Relaxed structures from a DFT study of these cases:
- a 2-atom W cluster on α-cristobalite SiO2(101) with 2.4 OSiMe3 and 2.4 OH per nm²
- a single W adatom on α-cristobalite SiO2(101) with 2.4 OSiMe3 and 2.4 OH per nm²
- a 3-atom W cluster on α-cristobalite SiO2(101) with 2.4 OSiMe3 and 2.4 OH per nm²
- a 4-atom W cluster on α-cristobalite SiO2(101) with 2.4 OSiMe3 and 2.4 OH per nm²
- a 5-atom W cluster on α-cristobalite SiO2(101) with 2.4 OSiMe3 and 2.4 OH per nm²
- a 6-atom W cluster on α-cristobalite SiO2(101) with 2.4 OSiMe3 and 2.4 OH per nm²

They can include metastable forms and reference structures, such as a clean host or a free molecule. Learned potentials proposed many of the starting structures, and made any amorphous part.

A slab (C12H48O64Si36W4), relaxed in r2SCAN+rVV10 with the first 40 atoms held:
164
Lattice="12.8567 0 0 -2.0524 12.6918 0 0 0 30.6" pbc="T T F"
H 7.08 2.814 2
H 3.353 5.987 2
H -0.375 9.16 2
H 8.755 12.333 2
H 1.73 0.184 2.474
H 10.859 3.357 2.474
H 7.132 6.53 2.474
H 3.405 9.703 2.474
O 5.86 1.102 3.332
O 2.133 4.275 3.332
O 11.262 7.448 3.332
O 7.535 10.621 3.332
Si 6.589 2.542 3.355
Si 2.862 5.715 3.355
Si -0.866 8.888 3.355
Si 8.264 12.061 3.355
Si 2.254 0.294 3.843
O 9.266 0.518 3.774
Si 11.383 3.467 3.843
O 5.539 3.691 3.774
Si 7.656 6.64 3.843
O 1.812 6.864 3.774
Si 3.929 9.813 3.843
O 10.942 10.037 3.774
O 0 2.816 3.898
O 9.129 5.989 3.898
O 5.402 9.162 3.898
O 1.675 12.335 3.898
Si 5.232 0.017 4.345
O 2.383 1.84 4.29
Si 1.505 3.19 4.345
O 11.512 5.013 4.29
Si 10.634 6.363 4.345
O 7.785 8.186 4.29
Si 6.907 9.536 4.345
O 4.058 11.358 4.29
O 7.806 2.577 4.414
O 4.078 5.75 4.414
O 0.351 8.923 4.414
O 9.48 12.096 4.414
Si 9.102 1.718 4.841
Si 5.37 4.891 4.842
Si 1.654 8.074 4.827
Si 10.777 11.232 4.848
O 10.404 2.678 4.867
O 6.682 5.838 4.868
O 2.959 9.022 4.863
O -0.778 12.191 4.864
O 5.304 0.681 5.818
O 6.964 10.169 5.835
O 1.518 3.786 5.861
O 10.662 6.941 5.863
O 8.892 1.106 6.313
O 5.103 4.308 6.324
O 1.475 7.493 6.314
O 10.6 10.564 6.307
O 2.06 11.491 7.134
O 6.011 8.188 7.229
Si 4.85 0.228 7.297
Si 6.564 9.704 7.326
Si 1.163 3.463 7.414
O 9.645 5.102 7.438
Si 10.282 6.589 7.395
O 0.427 2.038 7.472
O 7.359 3.759 7.512
O 11.117 0.589 7.643
O 3.721 6.984 7.633
Si 5.855 4.304 7.747
Si 2.247 7.631 7.721
Si 9.608 1.121 7.761
O -0.071 10.046 7.765
Si -1.565 10.681 7.766
O 3.781 1.262 7.905
O 5.396 10.653 7.916
O 0.203 4.617 8.017
O 9.189 7.635 7.957
Si 8.783 4.006 8.236
Si 5.198 7.223 8.24
O 2.365 9.158 8.241
Si 1.424 10.474 8.219
O -1.426 12.229 8.172
O 6.127 0.177 8.283
Si 12.565 0.871 8.339
O 2.494 3.488 8.332
O 7.813 9.817 8.334
O 9.585 2.63 8.36
O 5.971 5.806 8.367
O 11.577 6.71 8.355
O 8.745 0.157 8.72
O 5.062 3.386 8.806
O 1.364 6.833 8.784
O 10.387 9.851 8.818
Si 5.326 11.997 8.817
Si 3.675 2.539 8.891
Si 0.026 5.941 8.907
Si 9.051 8.947 8.903
O 5.165 7.831 9.743
O 1.477 11.109 9.715
O 8.413 4.533 9.767
H 7.835 5.31 9.781
O 12.412 1.175 9.877
H 11.533 3.987 9.908
H 4.804 8.714 9.872
H 1.05 11.96 9.86
H -0.292 9.014 10.239
H 7.342 1.853 10.349
O 3.407 2.007 10.381
O 8.771 8.492 10.414
O 5.139 11.587 10.366
O -0.021 5.933 10.561
H 5.649 1.663 10.832
H 2.02 4.628 10.974
H 11.171 8.406 11.118
C 6.677 1.569 11.171
H 2.825 6.929 11.157
C -0.627 8.639 11.209
H 2.301 8.617 11.169
H 3.708 4.772 11.49
H 6.38 9.925 11.49
W 12.361 2.011 11.623
W 11.754 4.295 11.567
W 9.509 3.879 11.749
Si 0.391 7.17 11.668
C 2.189 7.649 11.666
Si 5.056 12.547 11.722
H 9.47 0.541 11.807
C 2.731 4.349 11.751
H 7.364 6.024 11.765
Si 2.907 2.503 11.911
H -0.507 9.456 11.924
H 6.855 2.285 11.977
Si 8.23 8.347 11.968
H 5.757 8.367 12.027
H 1.59 0.469 12.059
H 9.141 6.076 12.166
C 6.545 9.103 12.188
C 1.44 1.505 12.417
C 8.139 6.519 12.359
H 2.86 11.672 12.407
C 8.788 0.046 12.558
H 2.418 4.811 12.69
H 2.556 7.749 12.691
H 9.678 10.191 12.775
C 3.86 11.682 12.848
W 10.364 2.087 12.943
H 7.224 11.831 12.911
H 4.175 10.643 12.972
H 5.1 2.948 13.052
C 9.422 9.187 13.127
C 4.252 2.277 13.191
C -0.159 6.321 13.245
H 6.445 9.492 13.204
H 4.621 1.254 13.256
H 0.271 5.306 13.348
H 11.604 6.238 13.321
H 10.352 8.634 13.258
H 8.576 0.705 13.424
H 7.905 6.35 13.412
H 1.438 1.451 13.51
H 12.027 2.402 13.539
H 3.8 12.138 13.837
H 0.173 6.851 14.142
H 8.957 9.287 14.111
H 3.796 2.516 14.156

A slab (C12H48O64Si36W4), relaxed in r2SCAN+rVV10 with the first 40 atoms held:
164
Lattice="12.8567 0 0 -2.0524 12.6918 0 0 0 30.6" pbc="T T F"
H 7.08 2.814 2
H 3.353 5.987 2
H -0.375 9.16 2
H 8.755 12.333 2
H 1.73 0.184 2.474
H 10.859 3.357 2.474
H 7.132 6.53 2.474
H 3.405 9.703 2.474
O 5.86 1.102 3.332
O 2.133 4.275 3.332
O 11.262 7.448 3.332
O 7.535 10.621 3.332
Si 6.589 2.542 3.355
Si 2.862 5.715 3.355
Si -0.866 8.888 3.355
Si 8.264 12.061 3.355
Si 2.254 0.294 3.843
O 9.266 0.518 3.774
Si 11.383 3.467 3.843
O 5.539 3.691 3.774
Si 7.656 6.64 3.843
O 1.812 6.864 3.774
Si 3.929 9.813 3.843
O 10.942 10.037 3.774
O 0 2.816 3.898
O 9.129 5.989 3.898
O 5.402 9.162 3.898
O 1.675 12.335 3.898
Si 5.232 0.017 4.345
O 2.383 1.84 4.29
Si 1.505 3.19 4.345
O 11.512 5.013 4.29
Si 10.634 6.363 4.345
O 7.785 8.186 4.29
Si 6.907 9.536 4.345
O 4.058 11.358 4.29
O 7.806 2.577 4.414
O 4.078 5.75 4.414
O 0.351 8.923 4.414
O 9.48 12.096 4.414
Si 9.103 1.717 4.844
Si 1.652 8.074 4.824
Si 10.776 11.232 4.845
O 10.404 2.677 4.869
Si 5.373 4.89 4.854
O 6.683 5.839 4.868
O 2.958 9.021 4.864
O -0.778 12.191 4.865
O 5.292 0.681 5.822
O 1.475 3.826 5.846
O 6.978 10.177 5.824
O 10.685 6.937 5.857
O 8.898 1.1 6.319
O 1.449 7.487 6.302
O 10.59 10.566 6.304
O 5.156 4.322 6.356
O 2.047 11.498 7.129
Si 4.815 0.246 7.303
O 6.004 8.225 7.256
Si 6.561 9.742 7.316
O 0.355 2.031 7.357
Si 1.067 3.474 7.379
Si 10.271 6.62 7.383
O 9.575 5.155 7.451
O 3.707 6.999 7.598
O 11.078 0.555 7.734
Si 2.221 7.61 7.707
Si 9.58 1.136 7.783
O 7.316 3.788 7.76
Si 5.801 4.349 7.838
O -0.079 10.05 7.752
Si -1.564 10.693 7.755
O 5.394 10.721 7.85
O 3.745 1.293 7.896
O 9.191 7.717 7.86
O 0.065 4.564 8.042
O -1.418 12.244 8.149
O 2.338 9.137 8.23
Si 1.418 10.465 8.203
O 6.073 0.197 8.316
Si 12.569 0.883 8.306
O 9.615 2.669 8.321
O 2.39 3.499 8.3
Si 8.803 4.045 8.319
Si 5.155 7.28 8.258
O 7.81 9.881 8.325
O 5.907 5.858 8.436
O 11.545 6.719 8.368
O 1.354 6.765 8.748
O 8.673 0.233 8.764
O 10.391 9.892 8.831
Si 5.285 12.015 8.815
Si 3.565 2.565 8.884
O 4.937 3.439 8.851
Si -0.012 5.922 8.922
Si 9.051 8.988 8.852
O 5.052 7.943 9.735
O 1.494 11.101 9.695
O 12.562 1.277 9.838
H 4.771 8.861 9.812
O 8.663 4.582 9.901
H 0.894 11.82 9.919
H 8.062 5.331 10.01
H 11.258 3.784 10.341
O 8.765 8.451 10.328
O 5.093 11.476 10.324
O 3.211 2.066 10.363
O -0.103 5.797 10.528
H 0.537 8.951 10.576
H 7.161 1.765 10.744
H 5.44 1.37 10.903
H 2.87 7.114 10.955
H -0.823 12.444 10.987
H -1.094 8.542 11.09
C 6.409 1.312 11.398
W 11.82 2.336 11.354
H 1.231 3.952 11.382
C -0.043 8.511 11.388
W 9.928 3.785 11.703
Si 0.523 6.773 11.721
Si 2.383 1.825 11.79
C 2.378 6.674 11.823
H 6.307 9.457 11.845
Si 4.833 12.254 11.77
C 1.806 0.051 11.865
H 2.723 5.641 11.918
H 10.073 6.51 11.91
C 1.002 3.066 11.984
H 6.187 7.715 12.012
Si 8.553 8.448 11.96
H 0.583 12.049 12.023
H 2.67 11.134 12.056
H 7.252 12.676 12.109
H 6.371 1.927 12.298
H 8.408 6.008 12.342
C 6.742 8.591 12.35
H 0.087 9.159 12.258
H 9.201 10.811 12.264
C 9.184 6.768 12.502
H 10.578 9.762 12.566
H 2.721 7.216 12.71
C 9.502 9.859 12.712
C 3.561 11.251 12.676
H -0.921 12.643 12.722
H 8.579 3.096 12.829
C 6.439 12.28 12.752
H 3.952 10.251 12.886
H 1.187 3.399 13.038
W 10.046 1.928 13.122
H 4.086 3.038 13.149
H 6.767 11.309 13.123
H 4.348 1.292 13.236
C 3.584 2.068 13.201
H 11.708 5.644 13.177
C -0.178 6.164 13.36
H 6.585 8.706 13.426
W 11.815 3.445 13.455
H 8.328 0.231 13.634
H 9.453 6.714 13.558
H 3.27 11.703 13.627
H 9.314 9.931 13.787
H 0.537 5.508 13.872
H -0.404 6.984 14.045
H 3.031 2.027 14.145

A slab (C12H48O64Si36W4), relaxed in PBEsol with the first 40 atoms held:
164
Lattice="12.8567 0 0 -2.0524 12.6918 0 0 0 30.6" pbc="T T F"
H 7.08 2.814 2
H 3.353 5.987 2
H -0.375 9.16 2
H 8.755 12.333 2
H 1.73 0.184 2.474
H 10.859 3.357 2.474
H 7.132 6.53 2.474
H 3.405 9.703 2.474
O 5.86 1.102 3.332
O 2.133 4.275 3.332
O 11.262 7.448 3.332
O 7.535 10.621 3.332
Si 6.589 2.542 3.355
Si 2.862 5.715 3.355
Si -0.866 8.888 3.355
Si 8.264 12.061 3.355
Si 2.254 0.294 3.843
O 9.266 0.518 3.774
Si 11.383 3.467 3.843
O 5.539 3.691 3.774
Si 7.656 6.64 3.843
O 1.812 6.864 3.774
Si 3.929 9.813 3.843
O 10.942 10.037 3.774
O 0 2.816 3.898
O 9.129 5.989 3.898
O 5.402 9.162 3.898
O 1.675 12.335 3.898
Si 5.232 0.017 4.345
O 2.383 1.84 4.29
Si 1.505 3.19 4.345
O 11.512 5.013 4.29
Si 10.634 6.363 4.345
O 7.785 8.186 4.29
Si 6.907 9.536 4.345
O 4.058 11.358 4.29
O 7.806 2.577 4.414
O 4.078 5.75 4.414
O 0.351 8.923 4.414
O 9.48 12.096 4.414
Si 9.108 1.723 4.849
O 10.418 2.675 4.882
Si 5.377 4.892 4.856
O 6.688 5.845 4.883
Si 1.649 8.067 4.851
O 2.964 9.012 4.884
Si 10.784 11.231 4.88
O -0.769 12.193 4.879
O 6.888 10.186 5.831
O 5.262 0.622 5.853
O 1.586 3.8 5.852
O 10.666 6.982 5.857
O 8.891 1.158 6.348
O 1.395 7.483 6.339
O 5.155 4.31 6.353
O 10.637 10.648 6.395
O 0.587 1.822 7.265
Si 1.192 3.322 7.349
O 9.621 5.046 7.27
O 5.907 8.222 7.282
Si 6.512 9.724 7.337
O 2.165 11.377 7.286
Si 4.858 0.173 7.363
Si 10.276 6.528 7.367
O 3.637 6.916 7.606
O 11.132 0.668 7.679
O 7.363 3.778 7.713
Si 9.614 1.196 7.797
Si 5.853 4.347 7.815
Si 2.134 7.502 7.78
O 0.04 4.311 7.929
O -0.078 10.113 7.926
Si -1.595 10.677 7.909
O 3.773 1.218 7.961
O 9.18 7.529 8.024
O 5.405 10.703 8.003
O 7.858 9.823 8.216
O 6.176 0.265 8.308
Si 12.599 0.919 8.324
Si 8.834 4.085 8.316
O 11.579 6.528 8.333
Si 5.079 7.237 8.276
O 2.44 3.416 8.377
O 5.921 5.856 8.427
O 2.229 8.987 8.424
Si 1.447 10.429 8.411
O 9.642 2.687 8.452
O -1.588 12.183 8.512
O 8.793 0.21 8.773
O 5.024 3.413 8.839
O 1.316 6.532 8.788
Si 3.676 2.51 8.928
Si -0.031 5.636 8.863
Si 8.985 8.89 8.899
O 10.373 9.728 8.888
Si 5.352 12.072 8.876
O 12.542 1.63 9.796
H 12.257 2.562 9.814
O 8.787 4.739 9.814
O 4.925 7.857 9.775
O 1.625 11.217 9.795
H 8.254 5.549 9.892
H 4.342 8.632 9.85
O -0.188 5.128 10.399
O 8.458 8.492 10.371
O 5.169 11.73 10.448
O 3.475 2.082 10.474
H 7.911 2.076 10.586
H 11.561 7.954 10.622
H 10.175 6.831 10.694
H 1.373 10.943 10.736
H 6.14 1.995 10.791
H 2.16 4.97 10.909
H 3.937 4.962 10.952
C 7.103 1.798 11.284
C 11.029 7.228 11.259
C 3.029 4.686 11.516
H 6.068 10.037 11.573
Si 7.321 0.027 11.787
H 0.884 1.651 11.791
Si -0.736 5.854 11.802
Si 3.124 2.869 11.904
H 5.563 8.379 11.967
Si 8.013 8.528 11.964
H 7.743 12.575 11.96
H 10.679 7.79 12.138
H 10.065 9.869 12.112
H 7.196 2.461 12.158
H 10.313 4.248 12.187
H 7.216 6.212 12.194
H 1.338 7.236 12.22
C 6.29 9.167 12.209
H 2.969 12.247 12.202
H 3.033 5.288 12.436
W -0.226 12.307 12.539
C 1.531 2.106 12.578
H 8.958 6.243 12.583
C 8.017 6.801 12.673
C 6.901 12.561 12.671
C 11.207 4.548 12.759
C 0.622 6.652 12.845
W 0.438 9.353 12.763
H 11.814 3.644 12.926
C 9.225 9.678 12.87
C 3.882 12.05 12.867
H 5.368 3.13 12.977
H 4.063 10.966 13.014
H 0.89 2.87 13.056
H 8.735 10.626 13.144
C 4.405 2.669 13.235
H 9.081 0.73 13.348
H 6.157 9.45 13.266
H 6.962 11.646 13.276
W -1.378 10.516 13.431
W 1.605 11.262 13.369
H 1.736 1.419 13.479
H 4.548 1.615 13.51
H 1.238 5.972 13.45
H 0.087 7.312 13.592
H 10.881 4.921 13.742
H 7.759 6.869 13.744
H 9.585 9.141 13.776
H 3.83 12.591 13.83
H 4.014 3.188 14.127

A slab (C12H48O64Si36W4), relaxed in rev-vdW-DF2 with the first 40 atoms held:
164
Lattice="12.8567 0 0 -2.0524 12.6918 0 0 0 30.6" pbc="T T F"
H 7.08 2.814 2
H 3.353 5.987 2
H -0.375 9.16 2
H 8.755 12.333 2
H 1.73 0.184 2.474
H 10.859 3.357 2.474
H 7.132 6.53 2.474
H 3.405 9.703 2.474
O 5.86 1.102 3.332
O 2.133 4.275 3.332
O 11.262 7.448 3.332
O 7.535 10.621 3.332
Si 6.589 2.542 3.355
Si 2.862 5.715 3.355
Si -0.866 8.888 3.355
Si 8.264 12.061 3.355
Si 2.254 0.294 3.843
O 9.266 0.518 3.774
Si 11.383 3.467 3.843
O 5.539 3.691 3.774
Si 7.656 6.64 3.843
O 1.812 6.864 3.774
Si 3.929 9.813 3.843
O 10.942 10.037 3.774
O 0 2.816 3.898
O 9.129 5.989 3.898
O 5.402 9.162 3.898
O 1.675 12.335 3.898
Si 5.232 0.017 4.345
O 2.383 1.84 4.29
Si 1.505 3.19 4.345
O 11.512 5.013 4.29
Si 10.634 6.363 4.345
O 7.785 8.186 4.29
Si 6.907 9.536 4.345
O 4.058 11.358 4.29
O 7.806 2.577 4.414
O 4.078 5.75 4.414
O 0.351 8.923 4.414
O 9.48 12.096 4.414
Si 9.106 1.721 4.855
O 10.419 2.674 4.892
Si 5.374 4.89 4.858
O 6.69 5.844 4.893
Si 1.648 8.062 4.862
O 2.966 9.012 4.894
Si 10.782 11.228 4.888
O -0.766 12.191 4.89
O 1.614 3.809 5.845
O 6.881 10.194 5.834
O 5.244 0.641 5.851
O 10.669 6.998 5.854
O 8.882 1.138 6.349
O 5.135 4.292 6.348
O 1.397 7.462 6.35
O 10.625 10.635 6.403
O 9.572 5.07 7.238
O 0.555 1.841 7.253
Si 1.163 3.346 7.33
O 5.85 8.242 7.275
Si 6.466 9.746 7.338
O 2.131 11.391 7.279
Si 4.817 0.196 7.359
Si 10.232 6.554 7.356
O 11.121 0.628 7.694
O 7.349 3.725 7.7
O 3.612 6.865 7.684
Si 9.61 1.187 7.799
Si 5.849 4.329 7.803
O -0.004 4.364 7.823
Si 2.11 7.482 7.81
O -0.096 10.081 7.95
Si -1.609 10.67 7.923
O 3.717 1.236 7.956
O 9.123 7.57 7.977
O 5.351 10.734 7.99
O 6.131 0.307 8.314
Si 12.594 0.917 8.323
Si 8.822 4.077 8.287
Si 5.081 7.22 8.288
O 7.793 9.851 8.255
O 9.667 2.697 8.423
O 2.385 3.443 8.396
O 5.956 5.85 8.398
O 11.505 6.544 8.368
O 2.233 8.984 8.422
Si 1.438 10.421 8.406
O -1.565 12.189 8.506
O 8.761 0.231 8.786
O 4.996 3.423 8.832
Si -0.096 5.626 8.842
O 1.243 6.549 8.822
Si 3.635 2.533 8.927
Si 8.938 8.905 8.902
O 10.33 9.746 8.91
Si 5.306 12.102 8.875
O 12.534 1.635 9.796
H 12.241 2.564 9.833
O 8.757 4.741 9.786
O 4.99 7.827 9.802
O 1.626 11.224 9.79
H 8.172 5.515 9.874
H 4.421 8.608 9.924
O -0.263 4.992 10.333
O 8.424 8.462 10.368
O 3.451 2.135 10.488
O 5.117 11.779 10.453
H 7.951 2.167 10.553
H 6.18 2.072 10.741
H 2.319 5.145 10.713
H 1.401 10.93 10.718
H 4.088 5.044 10.821
H 10.128 6.762 10.752
H 11.562 7.815 10.847
C 7.14 1.885 11.241
C 3.148 4.849 11.365
C 10.977 7.047 11.381
H 6.016 10.025 11.534
Si 7.368 0.112 11.763
H 0.897 1.902 11.788
Si -0.86 5.563 11.792
H 7.791 12.541 11.759
Si 3.149 3.047 11.863
H 10.115 3.977 11.9
H 7.04 6.183 12.024
Si 7.93 8.473 11.954
H 7.219 2.551 12.113
H 5.463 8.436 12.109
C 6.239 9.205 12.227
H 10.041 9.699 12.163
H 3.153 5.502 12.25
H 10.617 7.513 12.306
H 3.036 12.399 12.314
H 1.201 6.827 12.396
C 10.985 4.184 12.544
W -0.24 12.346 12.532
C 7.012 12.643 12.534
C 1.544 2.342 12.572
H 8.744 6.123 12.553
C 7.823 6.715 12.593
H 11.558 3.251 12.655
H 5.38 3.416 12.92
C 0.5 6.168 12.946
W 0.518 9.398 12.921
C 9.193 9.549 12.899
C 3.966 12.197 12.934
H 9.291 0.865 13.105
H 0.928 3.089 13.096
H 4.118 11.115 13.1
C 4.453 2.892 13.191
H 8.744 10.516 13.167
H 7.087 11.792 13.223
H 6.183 9.59 13.259
H 1.786 1.61 13.404
H 1.106 5.396 13.442
W -1.366 10.537 13.448
W 1.6 11.378 13.448
H 4.679 1.853 13.456
H 10.615 4.468 13.542
H 7.479 6.747 13.641
H 0.006 6.762 13.742
H 9.524 9.009 13.806
H 6.008 0.06 13.886
H 4.048 3.379 14.096

A slab (C12H48O64Si36W4), relaxed in PBEsol with the first 40 atoms held:
164
Lattice="12.8567 0 0 -2.0524 12.6918 0 0 0 30.6" pbc="T T F"
H 7.08 2.814 2
H 3.353 5.987 2
H -0.375 9.16 2
H 8.755 12.333 2
H 1.73 0.184 2.474
H 10.859 3.357 2.474
H 7.132 6.53 2.474
H 3.405 9.703 2.474
O 5.86 1.102 3.332
O 2.133 4.275 3.332
O 11.262 7.448 3.332
O 7.535 10.621 3.332
Si 6.589 2.542 3.355
Si 2.862 5.715 3.355
Si -0.866 8.888 3.355
Si 8.264 12.061 3.355
Si 2.254 0.294 3.843
O 9.266 0.518 3.774
Si 11.383 3.467 3.843
O 5.539 3.691 3.774
Si 7.656 6.64 3.843
O 1.812 6.864 3.774
Si 3.929 9.813 3.843
O 10.942 10.037 3.774
O 0 2.816 3.898
O 9.129 5.989 3.898
O 5.402 9.162 3.898
O 1.675 12.335 3.898
Si 5.232 0.017 4.345
O 2.383 1.84 4.29
Si 1.505 3.19 4.345
O 11.512 5.013 4.29
Si 10.634 6.363 4.345
O 7.785 8.186 4.29
Si 6.907 9.536 4.345
O 4.058 11.358 4.29
O 7.806 2.577 4.414
O 4.078 5.75 4.414
O 0.351 8.923 4.414
O 9.48 12.096 4.414
Si 9.105 1.72 4.848
Si 1.649 8.068 4.849
O 10.418 2.669 4.884
Si 5.38 4.892 4.859
O 6.688 5.847 4.882
O 2.963 9.015 4.882
Si 10.781 11.229 4.862
O -0.773 12.197 4.883
O 1.541 3.84 5.845
O 10.68 7.001 5.838
O 5.257 0.587 5.871
O 6.956 10.153 5.857
O 8.872 1.128 6.336
O 1.396 7.483 6.333
O 10.598 10.596 6.343
O 5.192 4.304 6.359
O 0.443 1.941 7.216
O 9.582 5.079 7.223
O 5.791 8.275 7.24
Si 10.223 6.567 7.33
Si 4.822 0.215 7.396
Si 1.111 3.42 7.352
Si 6.486 9.735 7.355
O 2.079 11.446 7.407
O 11.076 0.584 7.698
O 3.597 6.88 7.65
Si 9.576 1.192 7.791
O 7.359 3.782 7.82
Si 5.853 4.378 7.841
Si 2.121 7.541 7.779
Si -1.609 10.635 7.837
O 3.753 1.314 7.919
O 9.093 7.579 7.893
O -0.111 10.032 7.863
O 5.403 10.797 7.931
O -0.007 4.421 7.98
Si 12.578 0.877 8.189
Si 8.875 4.095 8.308
O 11.489 6.628 8.339
Si 5.048 7.259 8.267
O -1.496 12.202 8.289
O 6.108 0.289 8.389
O 9.713 2.705 8.355
O 2.363 3.457 8.372
O 5.933 5.906 8.399
O 2.267 9.041 8.373
O 7.716 9.738 8.407
Si 1.367 10.412 8.451
O 8.716 0.306 8.823
O 1.246 6.647 8.803
O 10.319 9.747 8.819
Si 3.622 2.58 8.919
O 4.96 3.501 8.861
Si -0.11 5.768 8.89
Si 8.973 8.847 8.912
Si 5.315 12.097 8.902
O -0.209 1.497 9.74
O 8.977 4.687 9.816
O 4.927 7.887 9.766
H 4.457 8.738 9.831
H 12.126 2.291 9.966
H 8.484 5.495 10.034
O 1.379 10.97 9.959
O 3.384 2.113 10.44
O 8.76 8.282 10.408
O 5.16 11.641 10.446
O -0.319 5.411 10.455
H 0.542 11.152 10.504
H -0.031 8.605 10.772
H 5.821 1.629 11.116
H 7.562 2.011 11.053
H 11.116 8.128 11.14
H 6.852 5.895 11.281
W 0.233 0.073 11.408
H 2.261 6.876 11.42
H 0.956 3.699 11.46
C -0.695 8.101 11.495
H 6.489 9.896 11.498
H 4.093 4.954 11.568
C 6.777 1.518 11.651
Si -0.113 6.345 11.831
H 9.625 0.135 11.889
Si 8.058 8 11.897
H 5.634 8.391 11.885
Si 5.15 12.423 11.923
Si 3.186 2.668 12.003
H 5.37 3.84 12.107
H 8.421 5.493 12.069
C 7.579 6.202 12.054
C 6.512 9.002 12.138
W -1.595 10.492 12.161
C 1.399 3.101 12.27
C 4.32 4.129 12.262
C 1.678 6.538 12.292
H 0.79 2.165 12.409
H -0.566 8.581 12.508
H 2.979 11.418 12.543
H 6.706 2.055 12.611
H 2.135 5.617 12.676
C 6.89 12.422 12.68
H 3.005 0.378 12.846
H 10.648 5.542 12.881
H 7.055 6.097 13.02
H 7.171 11.384 12.967
C 3.982 11.462 12.998
W 9.454 12.107 12.957
H 1.763 7.314 13.07
H 4.348 10.428 13.105
C 3.56 1.287 13.197
H 1.28 3.653 13.218
C 11.714 5.547 13.157
H 10.189 7.795 13.234
C 9.284 8.419 13.229
H 6.432 9.308 13.196
H 9.566 9.528 13.198
H 4.62 1.016 13.291
H 4.223 4.517 13.29
H 12.02 4.5 13.313
H 8.949 0.385 13.571
W -1.11 12.059 13.765
H 3.889 11.895 14.007
H 11.818 6.08 14.116
H 3.186 1.576 14.195
H 8.813 8.31 14.222

A slab (C12H48O64Si36W4), relaxed in rev-vdW-DF2 with the first 40 atoms held:
164
Lattice="12.8567 0 0 -2.0524 12.6918 0 0 0 30.6" pbc="T T F"
H 7.08 2.814 2
H 3.353 5.987 2
H -0.375 9.16 2
H 8.755 12.333 2
H 1.73 0.184 2.474
H 10.859 3.357 2.474
H 7.132 6.53 2.474
H 3.405 9.703 2.474
O 5.86 1.102 3.332
O 2.133 4.275 3.332
O 11.262 7.448 3.332
O 7.535 10.621 3.332
Si 6.589 2.542 3.355
Si 2.862 5.715 3.355
Si -0.866 8.888 3.355
Si 8.264 12.061 3.355
Si 2.254 0.294 3.843
O 9.266 0.518 3.774
Si 11.383 3.467 3.843
O 5.539 3.691 3.774
Si 7.656 6.64 3.843
O 1.812 6.864 3.774
Si 3.929 9.813 3.843
O 10.942 10.037 3.774
O 0 2.816 3.898
O 9.129 5.989 3.898
O 5.402 9.162 3.898
O 1.675 12.335 3.898
Si 5.232 0.017 4.345
O 2.383 1.84 4.29
Si 1.505 3.19 4.345
O 11.512 5.013 4.29
Si 10.634 6.363 4.345
O 7.785 8.186 4.29
Si 6.907 9.536 4.345
O 4.058 11.358 4.29
O 7.806 2.577 4.414
O 4.078 5.75 4.414
O 0.351 8.923 4.414
O 9.48 12.096 4.414
Si 9.104 1.717 4.855
O 10.419 2.67 4.894
Si 5.379 4.889 4.866
O 6.689 5.847 4.892
Si 1.648 8.065 4.856
O 2.965 9.015 4.892
Si 10.78 11.226 4.871
O -0.771 12.196 4.893
O 1.547 3.853 5.842
O 10.666 7.014 5.839
O 5.243 0.614 5.862
O 6.953 10.162 5.856
O 8.866 1.107 6.338
O 1.393 7.467 6.34
O 5.189 4.279 6.36
O 10.593 10.581 6.351
O 0.403 1.954 7.191
O 9.534 5.103 7.223
O 5.764 8.283 7.241
Si 1.074 3.436 7.338
Si 10.182 6.594 7.331
Si 6.449 9.754 7.348
Si 4.776 0.234 7.378
O 2.049 11.449 7.371
O 11.067 0.541 7.723
O 3.585 6.852 7.69
Si 9.571 1.173 7.797
Si 5.847 4.353 7.847
Si 2.111 7.529 7.794
O 3.685 1.321 7.895
O 7.35 3.734 7.854
O -0.056 4.452 7.927
O 9.051 7.619 7.888
O -0.128 10.009 7.911
Si -1.624 10.636 7.853
O 5.347 10.822 7.888
Si 12.575 0.879 8.188
O 9.737 2.7 8.333
Si 8.875 4.081 8.31
Si 5.052 7.245 8.275
O -1.478 12.211 8.28
O 6.06 0.326 8.375
O 2.305 3.474 8.392
O 5.95 5.893 8.383
O 11.44 6.655 8.357
O 2.273 9.042 8.366
O 7.663 9.777 8.427
Si 1.369 10.412 8.44
O 8.678 0.312 8.829
O 1.207 6.66 8.82
O 10.278 9.778 8.845
Si 3.57 2.582 8.913
O 4.92 3.494 8.858
Si -0.153 5.775 8.878
Si 8.923 8.878 8.926
Si 5.261 12.114 8.877
O -0.206 1.54 9.727
O 9.004 4.67 9.823
O 4.963 7.861 9.785
H 12.13 2.344 9.922
H 4.486 8.703 9.89
O 1.424 11.005 9.943
H 8.504 5.473 10.047
O 3.34 2.099 10.437
O -0.358 5.363 10.433
O 8.696 8.311 10.424
O 5.073 11.646 10.416
H 0.605 11.208 10.489
H 7.534 2.001 10.831
H -0.203 8.54 10.752
H 5.774 1.743 10.92
H 6.704 5.95 11.055
H 10.951 8.054 11.1
H 3.916 5.092 11.253
H 6.356 9.886 11.409
W 0.194 0.152 11.485
C 6.72 1.605 11.46
H 0.895 3.671 11.451
H 2.128 6.921 11.509
C -0.871 8.032 11.467
H 5.29 4.09 11.761
Si -0.244 6.293 11.829
H 9.463 0.231 11.887
C 7.338 6.208 11.918
Si 7.919 7.986 11.878
Si 5.004 12.504 11.854
Si 3.194 2.794 11.959
C 4.245 4.341 11.988
H 8.139 5.463 12.028
H 5.508 8.477 12.077
C 6.426 9.076 12.147
W -1.648 10.569 12.189
C 1.391 3.139 12.272
H 6.695 2.215 12.377
C 1.521 6.592 12.367
H 2.789 11.567 12.438
H 0.841 2.185 12.472
H -0.774 8.517 12.473
H 10.516 5.347 12.739
C 6.718 12.527 12.667
H 2.013 5.728 12.824
H 6.694 6.11 12.807
C 3.78 11.589 12.915
W 9.327 12.132 12.945
H 4.221 4.814 12.983
H 4.118 10.548 13.031
H 7.002 11.505 12.986
H 3.268 0.605 13.098
C 11.555 5.422 13.095
H 1.521 7.413 13.103
H 1.271 3.721 13.198
H 6.466 9.511 13.157
C 3.721 1.596 13.29
H 11.914 4.397 13.268
H 9.961 7.558 13.296
C 9.106 8.242 13.294
H 9.48 9.296 13.348
H 4.805 1.472 13.393
H 8.763 0.508 13.54
H 3.677 12.026 13.919
W -1.29 12.083 13.892
H 11.555 5.951 14.06
H 8.56 8.087 14.241
H 3.332 1.967 14.254
